First-principles data

Q: What does DFT-LDA give for CaTlO6Br (space group P312)?
A: The enthalpy of formation is -0.80 eV atom⁻¹.